Simulation summary

Crystal; Case; Method; Remark; Result
interstitial H near the interface of Si4O5N2 on Si(001); 0.5 Å into the Si from interface 2, bonded to 1 N at charge +1, bonded to 1 Si at charge -1; DFT-HSE06; "one site in one model; its depth differs with its charge"; "total spin moment in charge state +1 0.00 μB; H–N bond length, the shortest bond of the H atom, in charge state +1 1.028 angstrom; IAO charge on the hydrogen atom (q = +1) 0.34 e"
interstitial H near the interface of amorphous HfO2 on amorphous InGa3Zn2O8; 1.4 Å into the amorphous InGa3Zn2O8 from interface 1, bonded to 1 O at charge +1, bonded to 1 In + 1 Zn at charge -1; DFT-HSE06; one site in one model; "total spin moment in charge state 0 1 μB; H–Hf bond length, the shortest bond of the H atom, in charge state 0 2.432 angstrom; IAO charge on the hydrogen atom (q = 0) 0.03 e; largest atomic Hirshfeld spin population, on H, charge state 0 0.54 μB"
Sn replacing B next to a vacant N site in a free-standing h-BN monolayer; -; DFT-HSE06; such sites, shapes and spins missed their lab check; "total spin magnetisation (q = +1) 1 μB; nearest-neighbour Sn–N distance in charge state +1 2.00 angstrom; Bader partial charge on the Sn atom, cell charge +1 1.19 e; total spin magnetisation (q = 0) 0.0 μB; nearest-neighbour Sn–N distance in charge state 0 2.07 angstrom; Bader partial charge on the Sn atom, cell charge 0 1.13 e"
C_Se substitutional impurity in free-standing monolayer GeSe with a puckered honeycomb lattice; -; DFT-HSE06; such sites, shapes and spins missed their lab check; "total spin magnetisation (q = +2) 0.0 μB; nearest-neighbour C–Ge distance in charge state +2 1.80 angstrom; Bader partial charge on the C atom, cell charge +2 -1.38 e; total spin magnetisation (q = +1) 1 μB; nearest-neighbour C–Ge distance in charge state +1 1.80 angstrom; Bader partial charge on the C atom, cell charge +1 -1.37 e"
missing O atom with F added, near the boundary of amorphous HfO2 on amorphous InGaZnO4; 1.0 Å into the amorphous InGaZnO4 from interface 1; DFT-HSE06; one site in one model; "total spin moment in charge state +1 0.00 μB; F–In bond length, the shortest bond of the F atom, in charge state +1 2.106 angstrom; IAO charge on the fluorine atom (q = +1) -0.62 e"
O vacancy near the interface of Hf0.5Zr0.5O2/SiO2 on the Si(001) substrate; 1.7 Å into the amorphous SiO2 from interface 3, the second interface of SiO2 with Hf0.5Zr0.5O2, at a site bonded to 2 Si; DFT-HSE06; one site in one model; "total spin moment in charge state +1 1 μB; shortest Si···Si separation across the vacancy, charge state +1 3.87 angstrom; largest atomic Hirshfeld spin population, on Si, charge state +1 0.62 μB"
missing O atom with 2 H atoms added, near the boundary of amorphous Al2O3 on amorphous InGaZn4O7; 6.4 Å into the amorphous InGaZn4O7 from interface 1; DFT-HSE06; one site in one model; "total spin moment in charge state +1 1 μB; largest atomic Hirshfeld spin population, on In, charge state +1 0.32 μB"
an O vacancy with added 2 Cl near the interface of amorphous HfO2 on amorphous In2O3; 0.6 Å into the amorphous In2O3 from interface 1; DFT-HSE06; one site in one model; total spin moment in charge state 0 0.00 μB
O vacancy with 2 Al in place of 2 Hf beside it near the interface of monoclinic HfO2(001) on amorphous SiO2; 0.7 Å into the monoclinic HfO2 from interface 1; DFT-HSE06; one site in one model; "total spin moment in charge state -1 1 μB; largest atomic Hirshfeld spin population, on Al, charge state -1 0.33 μB"
nitrogen vacancy (V_N) in the vicinity of the SiO2/GaN(1-100) interface; 0.6 Å into the GaN from interface 2, at a site bonded to 3 Ga + 1 Si; DFT-HSE06; "one site in one model; the defect moves or rebonds away from this site"; "total spin moment in charge state +2 1 μB; minimum Si-Ga distance across the vacancy (q = +2) 3.10 angstrom; largest atomic Hirshfeld spin population, on Ga, charge state +2 0.55 μB"
H_i near the interfaces of ZrO2 with a SiO2 interlayer on Si(001); 1.0 Å into the Si from interface 1, the upper (001) face of Si against SiO2, bonded to 2 Si at charge +1, bonded to 1 Zr at charge -1; DFT-HSE06; one site in one model; "total spin moment in charge state +1 0.00 μB; H–Si bond length, the shortest bond of the H atom, in charge state +1 1.577 angstrom; IAO charge on the hydrogen atom (q = +1) -0.17 e"
B in place of Si with additional H near the interface of amorphous SiO2 atop amorphous InGaZnO4 in model 2; 3.0 Å into the amorphous SiO2 from interface 1; DFT-HSE06; one site in one model; "total spin moment in charge state +1 1 μB; largest atomic Hirshfeld spin population, on O, charge state +1 0.84 μB"
Mg substituting for Sn in free-standing monolayer 1T-SnS2; -; DFT-HSE06; such sites, shapes and spins missed their lab check; "total spin magnetisation (q = 0) 0.0 μB; nearest-neighbour Mg–S distance in charge state 0 2.53 angstrom; Bader partial charge on the Mg atom, cell charge 0 1.68 e; total spin magnetisation (q = -1) 1 μB; nearest-neighbour Mg–S distance in charge state -1 2.51 angstrom; Bader partial charge on the Mg atom, cell charge -1 1.68 e"
an O dangling bond (backed by one Si) with F in place of the O near the interface of SiO2 on Si0.75Ge0.25(110) strained to Si; 5.8 Å into the amorphous SiO2 from interface 1; DFT-HSE06; one site in one model; "total spin moment in charge state 0 0.00 μB; F–Si bond length, the shortest bond of the F atom, in charge state 0 1.576 angstrom; IAO charge on the fluorine atom (q = 0) -0.54 e"
an O vacancy near the interface of amorphous HfO2 on amorphous In3GaZn2O8; 1.7 Å into the amorphous In3GaZn2O8 from interface 1, at a site bonded to 1 Ga + 2 In + 1 Zn; DFT-HSE06; one site in one model; "total spin moment in charge state +1 1 μB; minimum Ga-Zn distance across the vacancy (q = +1) 3.11 angstrom; largest atomic Hirshfeld spin population, on Ga, charge state +1 0.36 μB"
Si dangling bond (backed by three Si) with added SH near the interface of HfO2 on Si(001); 0.6 Å into the Si from interface 1, the upper (001) face of Si against HfO2; DFT-HSE06; one site in one model; total spin moment in charge state 0 0.00 μB
in-plane C_Se + V_Se pair in a suspended 2H-WSe2 monolayer; -; DFT-HSE06; such sites, shapes and spins missed their lab check; "total spin magnetisation (q = -1) 1 μB; nearest-neighbour C–W distance in charge state -1 2.01 angstrom; Bader partial charge on the C atom, cell charge -1 -1.14 e; total spin magnetisation (q = -2) 0.0 μB; nearest-neighbour C–W distance in charge state -2 1.96 angstrom; Bader partial charge on the C atom, cell charge -2 -1.20 e"
a C vacancy near the interface of SiO2 on 4H-SiC(11-20); 3.8 Å into the 4H-SiC from interface 1, at a site bonded to 4 Si; DFT-HSE06; one site in one model; "total spin moment in charge state -2 0.00 μB; shortest Si···Si separation across the vacancy, charge state -2 2.43 angstrom"
vacant Mo site in free-standing monolayer 2H-MoSe2; -; DFT-HSE06; such sites, shapes and spins missed their lab check; "total spin magnetisation (q = +1) 3 μB; total spin magnetisation (q = 0) 4 μB; total spin magnetisation (q = -1) 5 μB"
a Si dangling bond (backed by three Si) near the interface of SiO2 on Si(001); 0.8 Å into the Si from interface 2; DFT-HSE06; one site in one model; "total spin moment in charge state +1 0.00 μB; Si–Si bond length, the shortest bond of the Si atom, in charge state +1 2.296 angstrom; IAO charge on the silicon atom (q = +1) 0.22 e"
free-standing single layer of WSi2N4 with one Si atom missing; -; DFT-HSE06; "the spin is unsure; a carrier spreads over the cell; such sites, shapes and spins missed their lab check"; total spin magnetisation (q = 0) 2 μB
O at an interstitial site near the interface between (001)-oriented bixbyite In2O3 and an amorphous Al2O3 overlayer; 1.9 Å into the amorphous Al2O3 from interface 2, bonded to 2 Al + 1 In at charge +2, bonded to 4 Al at charge -2; DFT-HSE06; "one site in one model; the defect moves or rebonds away from this site; its depth differs with its charge"; "total spin moment in charge state +1 1 μB; O–Al bond length, the shortest bond of the O atom, in charge state +1 1.831 angstrom; IAO charge on the oxygen atom (q = +1) -0.84 e; largest atomic Hirshfeld spin population, on O, charge state +1 0.49 μB"
interstitial H near the interface of pseudomorphic Si on Si0.75Ge0.25(001); 8.2 Å into the Si0.75Ge0.25 from interface 1, bonded to 2 Si at charge +1, bonded to 1 Si at charge -1; DFT-HSE06; one site in one model; "total spin moment in charge state -1 0.00 μB; H–Si bond length, the shortest bond of the H atom, in charge state -1 1.668 angstrom; IAO charge on the hydrogen atom (q = -1) -0.23 e"
near-interfacial V_O in an amorphous Al2O3/InGaZnO4 bilayer, both layers amorphous; 3.8 Å into the amorphous InGaZnO4 from interface 1, at a site bonded to 3 Ga; DFT-HSE06; one site in one model; "total spin moment in charge state 0 0.00 μB; shortest Ga···Ga separation across the vacancy, charge state 0 2.59 angstrom"